Mg-substituted polar orthorhombic HfO2 with Mg on 3.12% of cation sites and 1.56% of the O sites vacant to compensate it ((111) film at 0% biaxial strain, one quasi-random Hf31MgO63 cell) was studied in r2SCAN+rVV10, where its effective CN of Mg equals 5.6, its mean interatomic distance from Mg to its bonded neighbors equals 2.106 angstrom, its effective CN of Hf equals 6.7, its mean interatomic distance from Hf to its bonded neighbors equals 2.128 angstrom, its effective CN of O equals 3.4 and its mean interatomic distance from O to its bonded neighbors equals 2.127 angstrom.

Within r2SCAN+rVV10, Mg-doped monoclinic ZrO2 (P21/c) with Mg on 3.12% of cation sites and charge-compensating vacancies on 1.56% of O sites (clamped to the polar phase's (111) plane at +2% biaxial strain, in its own lowest orientation, one quasi-random Zr31MgO63 cell) is found to have an effective CN of Mg of 5.5, a mean interatomic distance from Mg to its bonded neighbors of 2.108 angstrom, an effective CN of Zr of 6.6, a mean interatomic distance from Zr to its bonded neighbors of 2.136 angstrom, an effective CN of O of 3.4 and a mean interatomic distance from O to its bonded neighbors of 2.133 angstrom.

Mg-doped monoclinic Hf0.5Zr0.5O2 (P21/c) with Mg on 6.25% of cation sites and charge-compensating vacancies on 3.12% of O sites (clamped to the polar phase's (111) plane at 0% biaxial strain, in its own lowest orientation, one quasi-random Hf15Zr15Mg2O62 cell) was studied in r2SCAN+rVV10 (remark: the monoclinic phase is strongly distorted), where its effective CN of Mg equals 5.0, its mean interatomic distance from Mg to its bonded neighbors equals 2.090 angstrom, its effective CN of Hf equals 6.2, its mean interatomic distance from Hf to its bonded neighbors equals 2.116 angstrom, its effective CN of Zr equals 6.2 and its mean interatomic distance from Zr to its bonded neighbors equals 2.133 angstrom.

anatase TiO2:Mg,F (1 Mg replacing Ti, 2 F replacing O, 8-formula-unit cell) (lowest arrangement found, stress-free, space group Cm) was studied in r2SCAN+rVV10 (remark: not checked against measurements), where its effective coordination number (ECN) of magnesium equals 5.8, its maximum magnesium offset with respect to its site in the ideal structure equals 0.02 angstrom, its maximum oxygen offset with respect to its site in the ideal structure equals 0.12 angstrom and its maximum fluorine offset with respect to its site in the ideal structure equals 0.07 angstrom.

vacancy-compensated Mg-doped ZrO2 in the antipolar Pbca structure, 6.25% Mg on cation sites, 3.12% V_O on O sites (stress-free, one quasi-random Zr30Mg2O62 cell) was studied in r2SCAN+rVV10, where its effective CN of Mg equals 5.6, its mean interatomic distance from Mg to its bonded neighbors equals 2.119 angstrom, its effective CN of Zr equals 6.7, its mean interatomic distance from Zr to its bonded neighbors equals 2.142 angstrom, its effective CN of O equals 3.4 and its mean interatomic distance from O to its bonded neighbors equals 2.141 angstrom.

vacancy-compensated Mg-doped Hf0.5Zr0.5O2 in the antipolar Pbca structure, 3.12% Mg on cation sites, 1.56% V_O on O sites (clamped to the polar phase's (001) plane at -3% biaxial strain, in its own lowest orientation, one quasi-random Zr16Hf15MgO63 cell) was studied in r2SCAN+rVV10, where its effective CN of Mg equals 5.9, its mean interatomic distance from Mg to its bonded neighbors equals 2.120 angstrom, its effective CN of Hf equals 6.7, its mean interatomic distance from Hf to its bonded neighbors equals 2.120 angstrom, its effective CN of Zr equals 6.8 and its mean interatomic distance from Zr to its bonded neighbors equals 2.140 angstrom.